Computed values

compound & symmetry & system & method & remark & highest Γ-point phonon frequency [cm-1] \\
\hline
cesium thallium tantalum selenide (Cs2TlTaSe4) & No. 121 & - & MACE-MPA-0 (machine-learned potential) & without LO-TO splitting & 254 \\
scandium yttrium gallium nitride (Sc2YGaN4) & No. 12 & - & r²SCAN & without LO-TO splitting & 646 \\
Ge1 Pt3 Si2 Ti1 Zr2 & No. 44 & under +1.5% shear between [010] and [001] & PBEsol & without LO-TO splitting & 337 \\
lithium ruthenium bromide (LiRuBr4) & No. 82 & - & r²SCAN & doubtful: a missing or small moment may come from starting with too little spin, or none; without LO-TO splitting & 295 \\
Hf1 S4 Se2 Ti2 & No. 164 & - & HSE06+D3(BJ) & without LO-TO splitting & 387 \\
Li2 O6 Si1 Te1 & No. 146 & - & r²SCAN & without LO-TO splitting & 742 \\
rubidium gold hafnium sulfide (Rb2Au2HfS4) & No. 21 & - & r²SCAN & without LO-TO splitting & 358 \\
AlPS3Se & P1 & - & PET-OMat-S+D3(BJ) (machine-learned potential) & without LO-TO splitting & 527 \\
C1 Ge1 Sc2 Ti1 & No. 123 & - & r²SCAN & without LO-TO splitting & 611 \\
Cd1 Cu2 S2 Sn1 Te2 & No. 42 & - & PBEsol & without LO-TO splitting & 286 \\
Ta-Mo compound Ta7Mo & No. 65 & - & r²SCAN & without LO-TO splitting & 199 \\
beryllium cadmium telluride (BeCd3Te4) & No. 121 & - & N12 & without LO-TO splitting & 425 \\